First-principles data

V$_{4}$O$_{5}$F$_{7}$ (P1, triclinic)
functional: r2SCAN+U
second-order elastic constant C$_{44}$: 69.9 GPa
second-order elastic constant C$_{55}$: 75.7 GPa
second-order elastic constant C$_{66}$: 43.5 GPa
second-order elastic constant C$_{14}$: -39.3 GPa
second-order elastic constant C$_{15}$: -3.9 GPa
second-order elastic constant C$_{16}$: 1.6 GPa

AgInGa$_{4}$ (C2/m, monoclinic)
functional: DFT (r2SCAN)
formation enthalpy: 0.1 eV per atom

Y3Ru3InGa8 (Pm-3m)
functional: DFT (r2SCAN)
density of states at the Fermi level: 0.34 per eV per atom

sodium tellurate dihydrate (C2/c, monoclinic)
functional: hybrid DFT (HSE06)
calculated lowest direct bandgap: 4.93 eV
calculated band gap including spin-orbit coupling: 4.93 eV
calculated smallest direct gap including spin–orbit coupling (SOC): 4.94 eV

AgMn$_{5}$Br$_{12}$ (C2/m, monoclinic)
functional: r2SCAN+U+rVV10
hole DOS effective mass: 6.1 m₀
effective density of states at the valence band edge at 300 K: 3.7e+20 cm^-3
valence-band separation E$_{v1}$ − E$_{v2}$ within the VBM spin channel: 0.02 eV

C$_{14}$H$_{14}$B$_{2}$N$_{2}$NiO$_{8}$S$_{4}$ (P$\bar{1}$, triclinic)
functional: r2SCAN + SOC
VB spin splitting: 0.00 meV
spin-splitting parameter α of the valence band: 0.00 eV Å
CB spin splitting: 0.00 meV
spin-splitting parameter α of the conduction band: 0.00 eV Å

CsCoRuF$_{6}$ (P$\bar{1}$, triclinic)
functional: r2SCAN+U
principal component of the electric field gradient at the cesium site: 0.46 ×10²¹ V/m²
EFG asymmetry (Cs): 0.21
Cs NQCC (absolute value): 0.038 MHz
highest Cs NQR frequency: 0.008 MHz

LiCeBi$_{2}$ (P4/nmm, tetragonal)
functional: r2SCAN+rVV10
principal component of the electric field gradient at the lithium site: 0.01 ×10²¹ V/m²

Mn4FeO8 (C2/m)
functional: r2SCAN+U
site-projected magnetic moment of Fe: -3.94 μ_B

orthorhombic iodine
functional: r2SCAN+rVV10
calculated derivative of the smallest direct gap with respect to ln V: -0.55 eV
incompressibility K: 12.6 GPa
expt.: bulk modulus = 8.37 GPa (298 K, isothermal)

MgAgAu$_{2}$ (Fm$\bar{3}$m, cubic)
functional: DFT (r2SCAN)
real part of the dielectric function at 633 nm: -20
imaginary part of the dielectric function at 633 nm: 9.6

La5Al5Sn (P-6m2)
functional: DFT (r2SCAN)
formation enthalpy: -0.6 eV per atom

ZnZr$_{6}$N$_{4}$ (Cmcm, orthorhombic)
functional: DFT (r2SCAN)
second-order elastic constant C$_{44}$: 93.6 GPa
second-order elastic constant C$_{55}$: 116 GPa
second-order elastic constant C$_{66}$: 144 GPa

FeRu$_{3}$Al$_{4}$ (I4/mmm, tetragonal)
functional: DFT (r2SCAN)
logarithmic derivative of the magnetic moment with respect to volume: 0.88
incompressibility K: 194 GPa

Ba4Mg3In (P4/mmm)
functional: DFT (r2SCAN)
second-order elastic constant C$_{11}$: 27.0 GPa
second-order elastic constant C$_{12}$: 14.1 GPa
second-order elastic constant C$_{13}$: 14.6 GPa
second-order elastic constant C$_{33}$: 25.3 GPa
second-order elastic constant C$_{44}$: 19.0 GPa
second-order elastic constant C$_{66}$: 19.3 GPa

MgCu2-type BaPt$_{2}$
functional: DFT (r2SCAN)
interband contribution to ε$_{2}$ at 0.5 eV: 28
interband contribution to ε$_{2}$ at 0.75 eV: 22
interband contribution to ε$_{2}$ at 1 eV: 24
interband contribution to ε$_{2}$ at 1.25 eV: 18
interband contribution to ε$_{2}$ at 1.5 eV: 22
interband contribution to ε$_{2}$ at 2 eV: 28